Formula; Space group; Case; Method; Remark; Result
Mo2C; Pbcn, No. 60; cleavage on the (010) plane, ζ-Fe2N structure, a < c < b, separation between layers 1.54 Å apart, Mo+C terminations on each side; r2SCAN+rVV10 on r2SCAN geometries; "not checked against measurements; r2SCAN probably overstates the clean faces' magnetism"; "relaxed work of separation W_sep in the 1×1 surface cell (both surfaces combined) 6.88 J/m2; ideal work of separation W_sep to create two unrelaxed surfaces 8.02 J/m2; rigid-block cohesive strength estimated at the separation of maximum traction in r2SCAN 49.4 GPa"
reaction Ru(Me-amd)(CO)* → Ru(CO)* + Me-amd* on Ru(10-15) precovered with 11.8 O per nm²; -; 1.35 nm² cell, Me-amd: N,N'-dimethylacetamidinate; RPBE//rev-vdW-DF2; "this method puts whole depositions too far uphill; the layer rearranges into a higher form than its reference, and a lower one may exist; the search may have missed a lower arrangement of the layer"; reaction energy with each species adsorbed separately -0.57 eV
HfO2; Pca21, No. 29; complex of Ta on the Hf site and Sr on the Hf site, charge -2, spin 1/2, about C1 symmetry, nucleus: Hf with 7 O at 1.95 to 2.28 Å, 3.96 Å from the atom with the most spin; HSE; "hardly checked against measurements for such a metal; the electron may be partly the host's own; the isotropic part lacks core polarization"; "isotropic hyperfine coupling constant of ¹⁷⁷Hf 6.53 MHz; dipolar ¹⁷⁷Hf hyperfine coupling constant T (A∥ = a_iso + 2T) 0.50 MHz"
amorphous In-Ga-Zn oxide (In:Ga:Zn = 1:1:2); -; "O atom (neighbours Ga at 1.84 Å (which has 4 O), Zn at 1.95 Å (4 O), In at 2.04 Å (5 O); 2.58 Å from the defect) at interstitial H (charge -1; as H on metal; nearest metals Zn at 1.7 Å, Ga at 1.7 Å, Zn at 2.6 Å, Ga at 3.2 Å and In at 3.3 Å)"; r²SCAN; "not checked against measurements; a learned potential made the glass; usually not the lowest form at this charge; includes a lasting rearrangement of the glass; without the cell's charged background, about 0.2 eV higher per unit of positive charge; with the core hole its sign may differ"; "O 1s binding energy shift without final-state effects, relative to the O average in the defect-free film -1.02 eV; initial-state O 1s core-level shift (CLS) from the same atom's binding energy in the pristine structure -0.88 eV"
(100) facet of HfF4; -; reaction Hf(OH)3* + F* + H2O(g) → Hf(OH)4* + HF(g) at a top Hf atom (originally bonded to 6 F), A = 1.52 nm² per surface cell; ωB97M-V//r2SCAN+rVV10; not checked against measurements; reaction energy of ligand uptake 0.39 eV
Si2N2O; Cmc21; Ti on Si's site, net spin 2 μB at charge -2 and 1 μB at charge -3, in a metastable form at charge -2; HSE; one charge is never the lowest (negative U); "ΔQ (-2/-3) 1.66 amu^½ Å; largest shift in atomic position between the relaxed -2 and -3 charge states 0.24 Å"
an N dangling bond (backed by two Al and one Ga) near the interface of SiO2 on the polar faces of Al0.25Ga0.75N; -; 0.8 Å into the Al0.25Ga0.75N from interface 2, the N face, (000-1), of Al0.25Ga0.75N against SiO2, total charge 0, reaction: N-H → bare N + H on a nearby anion; r2SCAN + transition-state theory with a kT/h prefactor; "one path at one site in one model; not checked against measurements"; "decadic logarithm of the forward rate constant in 1/s, corrected for zero-point energy, at 125 °C -0.5; decadic logarithm of the forward rate constant in 1/s, corrected for zero-point energy, at 400 °C 5.2"
amorphous mixed oxide of indium, gallium and zinc in the atomic proportions 3:1:1; -; "In atom (neighbours O at 2.05, 2.08, 2.09 and 2.22 Å; H at 2.02 Å; nearest metal Zn at 3.15 Å; 2.02 Å from the defect) at an O vacancy holding one H (charge +1; as H on metal; the missing O was bonded to 4 In; nearest metals In at 2.1 Å, In at 2.3 Å, In at 2.3 Å, In at 2.5 Å and In at 3.1 Å)"; r²SCAN; "such values missed their lab check, which had only other elements; a learned potential made the glass"; "nuclear quadrupole interaction constant C_Q(¹¹⁵In) -204 MHz; electric field gradient asymmetry parameter 0.34"
a-In-Zn-O (cation ratio In:Zn = 1:3); -; "O atom (of a hydroxyl; neighbours Zn at 2.09 Å (which has 4 O), In at 2.19 Å (6 O), In at 2.34 Å (6 O); H at 0.986 Å; 0.99 Å from the defect) at interstitial H (charge +1; as a hydroxyl; nearest metals Zn at 2.4 Å, Zn at 2.4 Å, Zn at 2.6 Å, In at 2.6 Å and In at 2.9 Å)"; r2SCAN with a full core hole; "such values missed their lab check; a learned potential made the glass"; "O K-edge XANES onset shift (same atom, with defect minus without) 1.78 eV; O K-edge XAS centroid shift vs. the same atom in the defect-free structure 1.18 eV"
OH-terminated α-cristobalite SiO2(101) with 4.9 OH nm⁻² as single silanols; -; "reaction La-O-H* + Ti(OMe)4 → La-O-Ti(OMe)3* + MeOH (next cycle's ligand exchange; following O-H* + LaCp3 → O-La(C5H5)2* + CpH and then O-La(C5H5)2* + H2O → O-La(C5H5)(OH)* + CpH and then O-La(C5H5)(OH)* + H2O → O-La(OH)2* + CpH; the grafted La is bonded to two O and two OH of the surface), lateral cell size 1.63 nm²"; r2SCAN+rVV10; "the starting surface has a lower form; charges from the smooth valence density"; "Bader charge on the reacting H atom in the transition state 0.64 e; Bader charge on the reacting Ti atom in the transition state 2.24 e"
reactant-side complex (gas-phase protolysis, ScBr2I + HI → ScBrI2 + HBr); -; singlet spin state; r2SCAN-D4//ωB97X-D3(BJ); not checked against measurements; 298 K enthalpy referenced to the isolated reactants -57.2 kJ mol⁻¹
4H-SiC; -; complex of F in an interstitial position and Ga on the Si site, 4H polytype, charge -1, spin 1/2, on the hexagonal site of Si, about C1 symmetry, nucleus: C with 4 Si at 1.87 to 1.89 Å, 2.82 Å from the atom with the most spin; HSE; this charge is never the stable one; "¹³C isotropic hyperfine parameter a_iso 23.8 MHz; dipolar ¹³C hyperfine coupling constant T (A∥ = a_iso + 2T) 5.93 MHz; Voronoi spin population of the atom 0.055 electrons; s-orbital spin population in the atom's PAW sphere 0.004 electrons; PAW-sphere p spin population of the atom 0.031 electrons"